Calculated properties

an O vacancy in amorphous Ga-Zn oxide (Ga:Zn = 1:5), 150-atom sample no. 6, Fermi level at the conduction band minimum, against ½O2 by HISS (remark: a learned potential made the glass; not checked against measurements) => lowest defect formation energy over all sites, charge state 0 3.11 eV
cubic GaP, As incorporated on the Ga sublattice by r²SCAN with HSE06 band edges => E_ZPL (electron capture, initial charge +1) 1.17 eV, Franck–Condon relaxation energy on electron trapping by the +1 charge state 0.25 eV, mean energy of the phonons coupled to electron capture by a center of charge +1 36 meV, lower-bound Huang-Rhys factor for capture of an electron by the defect with charge +1 7.0, classical barrier for electron capture by multiphonon emission at a center of charge +1 0.82 eV, luminescence band width at room temperature for capture of an electron by the defect with charge +1 0.29 eV
N-Si2 dangling bond near the polar Al0.25Ga0.75N/Si3N4 interfaces, 3.3 Å into the amorphous Si3N4 from interface 2, the N face, (000-1), of Al0.25Ga0.75N against Si3N4, total charge +1, reaction: N-H + H on an anion → bare N + H2 by DFT-r2SCAN (remark: one path at one site in one model; the end differs between HSE06 and r2SCAN; a lower spin state wasn't relaxed; only H's modes are counted; not checked against measurements) => zero-point energy contribution to the forward reaction barrier for hydrogen (¹H) -0.341 eV, zero-point vibrational energy (ZPVE) correction to the forward barrier height, deuterium case -0.241 eV, ΔE_ZPE,rev (H) -0.126 eV, zero-point energy correction to the reverse barrier for deuterium -0.089 eV, reaction ZPE change, products minus reactants, with ¹H -0.215 eV, zero-point energy correction to the reaction energy, with deuterium -0.152 eV
a-In–Ga–Zn–O with cation ratio In:Ga:Zn = 2:1:2, Zn atom (bonded to 4 O; 3.82 Å from the defect) at an O vacancy (charge +2; the missing O was bonded to 1 In and 3 Zn; nearest metals Zn at 1.8 Å, Zn at 2.7 Å, In at 3.1 Å, Zn at 3.5 Å and Ga at 3.6 Å) by DFT-r2SCAN (remark: not checked against measurements; a learned potential made the glass; includes a lasting rearrangement of the glass; without the cell's charged background, about 0.2 eV higher per unit of positive charge; with the core hole its sign may differ) => initial-state ΔBE(Zn 1s) vs. the Zn mean in the defect-free film -0.28 eV, ΔEB(Zn 1s, initial state) with respect to the same site in the defect-free cell -0.77 eV
clean (111) surface of platinum, one impact of a neutral 6.8 eV Xe atom, incident at 45° from the normal, on a line that passes 0.92 Å from Pt at the top and 1.05 Å from Pt at the top, slab at 0 K by r²SCAN molecular dynamics (remark: one trajectory, not a mean) => maximum depth d_max of Xe below the topmost host atom (negative above it) -1.95 angstrom, minimum projectile–Pt separation during the impact 2.12 angstrom, maximum Pt recoil energy in the slab 2.25 eV
substrate-free ZrO2 film 5 cation layers thick, cut parallel to the (101) plane of the tetragonal P42/nmc crystal, indexed on a 3.6 × 3.6 × 5.2 Å cell, with 3 NH3 taken up on each face per 45 Å² cell by one-shot HSE06 on r²SCAN+rVV10 orbitals and geometries (remark: not checked against measurements; it may have no barrier to the lower form; sensitive to the arrangement of H; only metastable) => ionization potential change ΔI compared with the bare slab (bulk valence band top to vacuum level, both faces averaged) -2.03 eV
reaction Ir(cyclo[CCH2CH2CHCHCH2CH2CH])(Cp)* → Ir(Cp)* + cyclo[CCH2CH2CHCHCH2CH2CH]* on Ir(111) by rev-vdW-DF2 (remark: this method missed its lab check; no saddle was found on the path) => activation energy along the proposed path, from the adsorbed reactant 1.39 eV
pair of neutral Fe and In atoms in vacuum, lowest electronic state found, relative to the separate atoms by scalar-relativistic Hartree-Fock (remark: not checked against measurements) => V(r = 2.2 Å) 1.787 eV, V(r = 2.4 Å) 0.730 eV